At the DFT-r2SCAN level, orthorhombic Ta3NaN5 [Cmcm, no. 63] shows an equilibrium crystal shape (ECS) elongation of 1.05, an equilibrium morphology flatness of 1.19, a fractional area of the dominant set of symmetry-equivalent faces on the Wulff polyhedron of 27 %, a weighted surface energy of the Wulff shape of 1.193 J/m², a formation energy at a particle size of 5 nm of -1.056 eV atom⁻¹ and a sphericity of the Wulff shape of 0.91.